compound & functional & remark & result \\
\hline
CH$_3$C(CH)O_ads on ruthenium (0001) & optB88-vdW//rev-vdW-DF2 & the same calculation in rev-vdW-DF2 missed its lab check & formation energy E$_f$ with respect to gaseous CH$_4$, H$_2$O and H$_2$ 2.02 eV \\
c-CH(O)CHCHCHCHCHCHCH/Cu(111) & r²SCAN+rVV10//rev-vdW-DF2 & the same calculation in rev-vdW-DF2 missed its lab check & formation energy E$_f$ with respect to gaseous H$_2$O, CH$_4$ and H$_2$ 10.66 eV \\
CH$_2$CHCHC_ads on iridium (211) & rev-vdW-DF2 & this method missed its lab check & formation energy referenced to gas-phase CH$_4$ and H$_2$ 2.58 eV \\
CH3C(O)O adsorbed on Mo(321) & optB88-vdW//rev-vdW-DF2 & the same calculation in rev-vdW-DF2 missed its lab check & formation energy E$_f$ with respect to gaseous CH$_4$, H$_2$O and H$_2$ -0.33 eV \\